Computed values

ZnHgSeTe (Pmm2, No. 25), +1.5% biaxial strain in the (001) plane | DFT-PBE | longest Te bond length in the first coordination shell 2.843 Å | out-of-plane strain normal to (001) -1.898 %
cadmium mercury telluride CdHg2Te3 (C2, No. 5), +3% uniaxial strain along [100] | DFT-PBE | longest Te bond length in the first coordination shell 2.976 Å | average Poisson strain -1.285 %
tungsten molybdenum telluride WMo3Te8 (Pmm2, No. 25), -1% uniaxial strain along [100] | rev-vdW-DF2 | longest Te bond length in the first coordination shell 2.736 Å | average Poisson strain 0.200 %
molybdenum tungsten telluride MoW3Te8 (Imm2, No. 44), -0.75% uniaxial strain along [001] | rev-vdW-DF2 | longest Te bond length in the first coordination shell 2.737 Å | average Poisson strain 0.139 %